Calculated properties

With GGA-PBEsol, we obtain for half-Heusler NiHfSi (+1.5% [001] uniaxial strain) a mass density of 9.278 g/cm3, an average nearest-neighbor distance of 2.489 angstrom, a shortest Hf–neighbor distance in the first coordination shell of 2.489 angstrom, a maximum first-shell bond length around hafnium of 2.489 angstrom and a ⟨ε⊥⟩ of -0.387 %.
With GGA-PBEsol, we obtain for orthorhombic Al5Cu4Co3 in Cmm2 a mass density of 6.127 g/cm3, an average nearest-neighbor distance of 2.342 angstrom, a cell length a of 4.589 angstrom, a b of 8.242 angstrom, a c of 8.110 angstrom and an average distance from the Co site to its first coordination shell of 2.758 angstrom.
Calculations on tetragonal MoGeSi in I4mm with GGA-PBE yield a mass density of 7.522 g/cm3, an average nearest-neighbor distance of 2.638 angstrom, a cell length a of 3.277 angstrom, a c of 8.085 angstrom and a mean distance between the molybdenum site and the 10 closest atoms of 2.678 angstrom.
With r²SCAN, we obtain for orthorhombic NbZrSi2 in Pmc21 a mass density of 6.063 g/cm3, an average nearest-neighbor distance of 2.543 angstrom, a cell length a of 3.766 angstrom, a b of 10.33 angstrom, a c of 6.768 angstrom and a mean distance between the niobium site and the 7 closest atoms of 2.681 angstrom.
Calculations on Cu2SeTe in P-6m2 with GGA-PBEsol yield a mass density of 7.672 g/cm3, an average nearest-neighbor distance of 2.587 angstrom, a cell length a of 3.996 angstrom, a c of 5.223 angstrom and a mean distance between the copper site and the 7 closest atoms of 2.633 angstrom.
With GGA-PBEsol, we obtain for hexagonal VN in P63mc a mass density of 5.156 g/cm3, an average nearest-neighbor distance of 1.853 angstrom, a cell length a of 2.974 angstrom, a c of 5.462 angstrom and a mean distance between the vanadium site and the 4 closest atoms of 1.910 angstrom. When VN (cubic, Fm-3m) is measured, the density is 6.04 g/cm³.
Calculations on CoPtFe in P3m1 with GGA-PBEsol yield a mass density of 13.63 g/cm3, an average nearest-neighbor distance of 2.491 angstrom, a cell length a of 2.650 angstrom, a c of 6.206 angstrom and a mean distance between the iron site and the 12 closest atoms of 2.590 angstrom.
With rVV10, we obtain for monoclinic Al2B4N5Sb in Cm a mass density of 2.759 g/cm3, an average nearest-neighbor distance of 1.591 angstrom, a cell length a of 14.50 angstrom, a b of 2.645 angstrom, a c of 9.778 angstrom and a conventional unit cell angle β of 112.0 degrees.
Calculations on rock-salt CaS (+1% [001] uniaxial strain) with GGA-PBE yield a mass density of 2.548 g/cm3, an average nearest-neighbor distance of 2.854 angstrom, a shortest S–neighbor distance in the first coordination shell of 2.854 angstrom, a maximum first-shell bond length around sulfur of 2.887 angstrom and a ⟨ε⊥⟩ of -0.159 %. Experiment gives unstrained CaS (oldhamite, cubic, Fm-3m) a density of 2.59 g/cm³.
With GGA-PBEsol, we obtain for tetragonal In2AgLiTe4 in I-4 a mass density of 5.434 g/cm3, an average nearest-neighbor distance of 2.744 angstrom, a cell length a of 6.422 angstrom, a c of 12.67 angstrom and a mean distance between the tellurium site and the 4 closest atoms of 2.769 angstrom.
With GGA-PBEsol, we obtain for YScGaN3 in P3m1 a mass density of 5.860 g/cm3, an average nearest-neighbor distance of 2.239 angstrom, a cell length a of 3.233 angstrom, a c of 7.690 angstrom and a mean distance between the gallium site and the 6 closest atoms of 2.200 angstrom.
Calculations on trigonal Zr2SeTe3 in P3m1 with PBE+D3(BJ) yield a mass density of 6.341 g/cm3, an average nearest-neighbor distance of 2.834 angstrom, a cell length a of 3.813 angstrom, a c of 13.40 angstrom and a mean distance between the zirconium site and the 6 closest atoms of 2.854 angstrom.